DFT results

compound, space group, system, theory, atomic volume [Å3/atom]
tetragonal SrCaFe2O4, "P4/mmm, #123", 1 + 1 superlattice, DFT-PBEsol, 12